r²SCAN+rVV10 gives SbSiTe3 in No. 148 a min. mode Gruneisen parameter at Γ (wavenumbers over 50 cm⁻¹) of 0.07, a Gruneisen parameter of the highest-frequency Gamma-point phonon of 0.15, a pressure derivative of the highest Raman-active phonon frequency of 3.38 cm⁻¹ per GPa, a pressure derivative of the highest zone-centre vibrational frequency of 3.38 cm⁻¹ per GPa, a highest zone-centre vibrational wavenumber excluding the longitudinal-optical (LO) shift of 498 cm⁻¹ and a bulk modulus under hydrostatic pressure of 22 GPa. DFT-r2SCAN predicts that GaPO4 in No. 20 has a min. mode Gruneisen parameter at Γ (wavenumbers over 50 cm⁻¹) of -0.12, a Gruneisen parameter of the highest-frequency Gamma-point phonon of -0.08, a pressure derivative of the highest zone-centre vibrational frequency of -4.44 cm⁻¹ per GPa, a highest zone-centre vibrational wavenumber excluding the longitudinal-optical (LO) shift of 1182 cm⁻¹, a pressure shift rate dν/dP of the highest-wavenumber Raman band of -4.44 cm⁻¹ per GPa and a bulk modulus under hydrostatic pressure of 21 GPa. DFT-r2SCAN gives Pr2O2S in No. 164 a min. mode Gruneisen parameter at Γ (wavenumbers over 50 cm⁻¹) of 0.76, a Gruneisen parameter of the highest-frequency Gamma-point phonon of 0.76, a pressure derivative of the highest zone-centre vibrational frequency of 2.85 cm⁻¹ per GPa, a highest zone-centre vibrational wavenumber excluding the longitudinal-optical (LO) shift of 420 cm⁻¹, a pressure shift rate dν/dP of the highest-wavenumber Raman band of 3.11 cm⁻¹ per GPa and a bulk modulus under hydrostatic pressure of 112 GPa. r²SCAN+rVV10 gives stannite Cu2HgGeTe4 a min. mode Gruneisen parameter at Γ (wavenumbers over 50 cm⁻¹) of -0.42, a Gruneisen parameter of the highest-frequency Gamma-point phonon of 1.47, a pressure derivative of the highest Raman-active phonon frequency of 6.11 cm⁻¹ per GPa, a pressure derivative of the highest zone-centre vibrational frequency of 6.11 cm⁻¹ per GPa, a highest zone-centre vibrational wavenumber excluding the longitudinal-optical (LO) shift of 227 cm⁻¹ and a bulk modulus under hydrostatic pressure of 55 GPa.